Simulation summary

1. monoclinic SeTe2Y6 (space group C2/m, No. 12): r²SCAN+rVV10 ρλ along the worst axis 69.3 ×10⁻¹⁶ Ω m²
2. tetragonal MnRuZn2 (space group I4/mmm, No. 139): r²SCAN mean atoms-in-molecules (AIM) basin volume for Mn 11.4 Å³, mean atoms-in-molecules (AIM) basin volume for Ru 18.0 Å³, mean atoms-in-molecules (AIM) basin volume for Zn 12.6 Å³
3. Tl2Te3 (space group Cc): r²SCAN+rVV10 mean atoms-in-molecules (AIM) basin volume for Tl 31.7 Å³, mean atoms-in-molecules (AIM) basin volume for Te 37.1 Å³
4. tetragonal CoCrO6Sb (space group P42nm, No. 102): r²SCAN+U electron effective mass in the ab plane 5.9 mₑ